Simulation summary

NiSi2 [Fm-3m] by sX-LDA -> N(E) within ~0.4 eV of E_F 0.307 states/eV per atom
ZnAl [P4/mmm], Cu substituting for Zn, 1 in 16 by PBEsol -> N(E) within ~0.4 eV of E_F 0.312 states/eV per atom